{"compound": "cyclo[CH2CH2CH2CH2CH2]* on Al/Cu-terminated η2 CuAl (001) (cell axes b < c < a)", "method": "rev-vdW-DF2", "zero-point energy change on adsorption [eV]": -0.01, "net Bader charge on the adsorbate [e]": -0.10, "work function change on adsorption (one adsorbate per 1.23 nm²) [eV]": -0.20, "highest harmonic wavenumber of the adsorbate [cm-1]": 2993}
{"compound": "SiF3I adsorbed on Si-terminated HfSi(210) (axes b < c < a)", "method": "rev-vdW-DF2", "zero-point energy change on adsorption [eV]": 0.01, "net Bader charge on the adsorbate [e]": -0.08, "work function change on adsorption (one adsorbate per 1.07 nm²) [eV]": -0.18, "highest harmonic wavenumber of the adsorbate [cm-1]": 945}
{"compound": "Al/Ru-terminated RuAl(110) with adsorbed Al(N(CH3)2)2(EtCp)", "method": "rev-vdW-DF2", "remark": "an adsorbate's ring lies on the surface, and has nearly left its metal", "zero-point energy change on adsorption [eV]": 0, "work function change on adsorption (one adsorbate per 1.77 nm²) [eV]": -0.99, "highest harmonic wavenumber of the adsorbate [cm-1]": 3075}
{"compound": "AlH(CH3)2 adsorbed on Al-terminated NiAl(100)", "method": "rev-vdW-DF2", "remark": "some starts fell apart, so it may be short-lived", "zero-point energy change on adsorption [eV]": 0.04, "net Bader charge on the adsorbate [e]": -0.95, "work function change on adsorption (one adsorbate per 1.0 nm²) [eV]": -0.09, "highest harmonic wavenumber of the adsorbate [cm-1]": 3012}